DFT results

KAgO (space group I4/mmm) by PBE+D3(BJ) → mh* (harmonic average over directions) 2.915 mₑ